Computed values

[r²SCAN+rVV10] OH-terminated m-HfO2(-111) (terminal OH: 2.3 nm⁻², bridging OH: 2.3 nm⁻²), Br atom (bonded to Hf of the surface; accepting an H bond from O) of reacted HfBr4 (split into Br3Hf (on Hf and O) and Br (on Hf)), adsorbed at an areal density of 0.76/nm² (remark: other products may be lower): length of the Br-Hf bond to the substrate = 2.68 angstrom, H-bond distance as acceptor, measured to the H on the donor O = 2.11 angstrom, height above the topmost non-hydrogen atom of the adsorbate-free surface = 1.1 angstrom